Calculated properties

Task: estimate the DFT-r2SCAN result for La3Ga3Si in Imm2.
Answer: electronic DOS at the Fermi energy 0.63 per eV per atom

Task: estimate the DFT-r2SCAN result for MgAgAu2 in I4/mmm.
Answer: average net Bader charge per Mg atom 1.63 e, average net Bader charge per Ag atom -0.09 e and average net Bader charge per Au atom -0.77 e

Q: What does DFT-r2SCAN give for La2Pd3Ga4Si in P-4m2?
A: The unscreened free-carrier plasma energy ħω_p is 4.15 eV, the smallest principal value of unscreened ħω_p is 2.50 eV, the first (lowest) plasmon energy is 13.01 eV, the quasi-static Q_LSPR (−ε_1/ε_2) at 633 nm is 0.33, the solar absorptance α_s (opaque) is 39 % and the luminous transmittance T_lum for a 10 nm thin film is 28 %.

Q: What does r2SCAN+rVV10 give for Cs2Pd3US6 in Fmmm?
A: The bulk modulus B is 33 GPa.